We ran HSE06 on the lithium titanium selenide Li4TiSe4 in Pnma and found that its calculated electronic band gap is 3.1 eV.